Calculated properties

Task: estimate the DFT-r2SCAN result for ordered In$_{0.8}$Al$_{0.1}$Ga$_{0.1}$P$_{0.6}$Sb$_{0.4}$ (C2).
Answer: volume 28 Å³ per atom

Q: What does r2SCAN+rVV10 give for the (010) surface of ordered Ta$_{0.5}$Nb$_{0.5}$NiAl$_2$ (Cm) (3.8 Å thick layer)?
A: The density of states within about 0.2 eV of the Fermi level is 0.701 states/eV per atom.